r2SCAN meta-GGA predicts that Mo substituting for Nb in amorphous Ni60Nb40 (site-averaged) (remark: this method missed its lab check; a learned potential made the glass; some hops differ from the host atom's; only 2 sites gave a value; sites were chosen for an easy hop of the host's atom) has a vacancy-hop activation energy relative to Nb self-diffusion (migration barrier difference minus binding energy) of 0.55 eV.